the product complex of the gas-phase ligand exchange Ga(CH3)3 + BH3 → GaH(CH3)2 + BH2CH3, singlet by r²SCAN-D4//ωB97X-D3(BJ) (remark: not checked against measurements) -> enthalpy minus the summed enthalpies of the isolated reactants, all at 298 K -157.3 kJ mol⁻¹
the product complex of the gas-phase ligand exchange MoF5 + Al(CH3)2Cl → MoClF4 + Al(CH3)2F, doublet by r²SCAN-D4//ωB97X-D3(BJ) (ωB97X-V for some structures) (remark: not checked against measurements) -> enthalpy minus the summed enthalpies of the isolated reactants, all at 298 K -176.8 kJ mol⁻¹
Rh(CH2CHCH2)(CO)···CH3CH2I precursor complex on the gas-phase oxidative-addition pathway to Rh(CH2CHCH2)(C2H5)I(CO), singlet by r²SCAN-D4//ωB97X-D3(BJ) (remark: not checked against measurements) -> enthalpy minus the summed enthalpies of the isolated reactants, all at 298 K -109.5 kJ mol⁻¹
the reactant complex of the gas-phase ligand exchange Al(CH3)2Cl + Al(CH3)2Cl → Al(CH3)Cl2 + Al(CH3)3, singlet by ωB97M-V//ωB97X-D3(BJ) (remark: not checked against measurements) -> enthalpy minus the summed enthalpies of the isolated reactants, all at 298 K -128.5 kJ mol⁻¹